compound & space group & experiment & theory & remark & formation energy [eV per atom] \\
\hline
Zr2TaC3 & P-3m1 & - & PBEsol & - & -0.9 \\
InAl$_5$P$_4$As$_2$ & Cm, No. 8 & - & PBE+D3 & - & -0.5 \\
ordered AlAs$_{0.5}$Sb$_{0.5}$ & P3m1, No. 156 & - & PET-OMat-S (machine-learned potential) & - & -0.3 \\
IrSn2 & Fm-3m & - & LDA & doubtful: it includes the strain energy of another functional's geometry & -0.3 \\
Sb$_2$S$_3$ & Pnma, No. 62 & formation enthalpy -36 kcal/mol (298 K) & LDA & doubtful: it includes the strain energy of another functional's geometry & -0.3 \\
TaAs$_2$ & C2/m, No. 12 & - & PET-OMAD-S (machine-learned potential) & - & -0.5 \\
ordered Sc$_{0.8}$In$_{0.2}$N & R$\bar{3}$m, No. 166 & - & TPSS & doubtful: it includes the strain energy of another functional's geometry & -1.6 \\
PbK$_2$PCl & Cmmm, No. 65 & - & PBEsol & doubtful: it includes the strain energy of another functional's geometry & -0.6 \\